Calculations on the Si_Pd (q = 0) defect in ZrPdSi (Pnma) (24-atom cell) with BEEF-vdW yield a computed E_gap (HOMO-LUMO) of 0.000 eV.
Calculations on the Sb_S defect (site 2 of 3) in Zn6S3Se2Te (Cm) (1 in 9) with HSE06 hybrid DFT yield a computed largest gap near EF of 1.264 eV, a computed E_gap (HOMO-LUMO) of 0.120 eV, a M_tot per cell of 1 μB and a maximum atom-resolved spin moment of 0.266 μB.